DFT results

Mg14ZrBi (space group P-6m2); r²SCAN; EFG tensor eigenvalue V_zz for Zr: -0.65 ×10²¹ V/m²; quadrupole asymmetry parameter for zirconium: 0.00; Zr NQCC (absolute value): 2.78 MHz; Zr NQR frequency ν_NQR (highest line): 0.835 MHz; EFG tensor eigenvalue V_zz for Bi: -10.0 ×10²¹ V/m²; quadrupole asymmetry parameter for bismuth: 0.00